DFT results

## clean TiN(100), reaction [C6H6N]* + Ru(cymene)(chd) → [C6H6N]Ru(cymene)* + chd (Ru(cymene)(chd) = (1,3-cyclohexadiene)(p-cymene)ruthenium) at a full inhibitor layer of aniline (bound by aniline → C6H6N* + ½ H2; 4.5 per nm²), less one molecule per cell,, 1.78 nm² cell, gas at 10 Pa
transition-state theory on optB88-vdW//r²SCAN+rVV10 results
remark: not checked against measurements; a spectator ligand has slipped on or left its metal; an unconfirmed saddle; with estimated vibrations
log10 of the reaction probability per collision (250 °C): -21.1